{"compound": "gaseous CF3CHO", "method": "PBE0-D3(BJ)", "carbon-oxygen bond length [angstrom]": 1.19, "carbon-hydrogen bond length [angstrom]": 1.11, "C-C distance [Å]": 1.54, "shortest C-F interatomic distance [angstrom]": 1.320, "longest bonded C-F distance [angstrom]": 1.34}
{"compound": "gaseous HCOCl⁻", "system": "doublet, in loosely held pieces, anion of: formyl chloride", "method": "ωB97X-D3(BJ)", "interatomic distance d(C-O) [angstrom]": 1.184, "interatomic distance d(C-H) [angstrom]": 1.148, "interatomic distance d(C-Cl) [angstrom]": 3.279}